Task: estimate the BLYP result for the (110) surface of V2MnFe (P4/mmm) (4.0 Å film) (remark: doubtful).
Answer: electronic DOS in a window of about ±0.2 eV centered on the Fermi energy 0.964 states/eV per atom, spin polarization ratio near the Fermi energy -8.43 % and maximum local spin moment 1.065 μ_B

Task: estimate the PBEsol result for ScGa3C3 (P-6m2).
Answer: electronic DOS in a window of about ±0.2 eV centered on the Fermi energy 0.562 states/eV per atom

Q: What does PBE give for the fluorite-type CoSi2 (111) surface (9.3 Å film)?
A: The electronic DOS in a window of about ±0.2 eV centered on the Fermi energy is 0.689 states/eV per atom.

Q: What does PBEsol give for the ε-Cu3Sn (100) surface (#59) (6.4 Å film)?
A: The electronic DOS in a window of about ±0.2 eV centered on the Fermi energy is 0.385 states/eV per atom.

Q: What does PBE give for the Ta2Mo (001) surface (#69) (13.6 Å film)?
A: The electronic DOS in a window of about ±0.2 eV centered on the Fermi energy is 0.984 states/eV per atom.

Q: What does PBEsol give for RuNiAl2 (#123)?
A: The electronic DOS in a window of about ±0.2 eV centered on the Fermi energy is 0.346 states/eV per atom and the mean carrier speed at the Fermi energy is 5.357 10⁵ m/s.

Q: What does vdW-DF-C09 give for the hcp Ir (0001) surface (#194) (20.0 Å film)?
A: The electronic DOS in a window of about ±0.2 eV centered on the Fermi energy is 1.345 states/eV per atom.

Q: What does r2SCAN give for the TiNbSi4 (100) surface (#51) (7.1 Å film)?
A: The electronic DOS in a window of about ±0.2 eV centered on the Fermi energy is 0.419 states/eV per atom.

Q: What does BLYP give for the B27 TiSi (001) surface (5.0 Å film)?
A: The electronic DOS in a window of about ±0.2 eV centered on the Fermi energy is 1.234 states/eV per atom.

Task: estimate the PBE+D3(BJ) result for the beta-Sn-type InSb (100) surface (14.5 Å film).
Answer: electronic DOS in a window of about ±0.2 eV centered on the Fermi energy 0.472 states/eV per atom

Task: estimate the r2SCAN+SOC result for the ordered Hf0.5Ti0.5N (001) surface (#59) (12.5 Å film).
Answer: electronic DOS in a window of about ±0.2 eV centered on the Fermi energy 0.527 states/eV per atom

Task: estimate the r2SCAN result for the (111) surface of Cr (Im-3m) (7.3 Å film).
Answer: electronic DOS in a window of about ±0.2 eV centered on the Fermi energy 0.853 states/eV per atom

Q: What does PBEsol give for the Ti2WSi6 (001) surface (#12) (9.1 Å film)?
A: The electronic DOS in a window of about ±0.2 eV centered on the Fermi energy is 0.557 states/eV per atom.

Q: What does LDA give for InBNSb (#160)?
A: The electronic DOS in a window of about ±0.2 eV centered on the Fermi energy is 0.125 states/eV per atom.

Task: estimate the PBE result for the (100) surface of TiCoSi (Pnma) (12.2 Å film).
Answer: electronic DOS in a window of about ±0.2 eV centered on the Fermi energy 0.958 states/eV per atom

Task: estimate the r2SCAN result for the Cu (001) surface (#225) (5.4 Å film) (remark: doubtful).
Answer: electronic DOS in a window of about ±0.2 eV centered on the Fermi energy 0.345 states/eV per atom